When beryllium on a lattice site next to nitrogen on a lattice site in diamond (carbon) (charge +1, spin 1, about C3v symmetry, nucleus: C with 3 C at 1.49 to 1.51 Å and 1 Be at 1.71 Å, with the most spin, mean of 3 alike) is calculated with hybrid DFT (HSE06), the smallest-magnitude principal value of the ¹³C hyperfine tensor is 10.3 MHz, the A(¹³C) principal value (second largest in magnitude) is 11.7 MHz, the largest-magnitude principal value of the ¹³C hyperfine tensor is 61.4 MHz and the core polarisation term of the ¹³C isotropic HFCC is -19.4 MHz.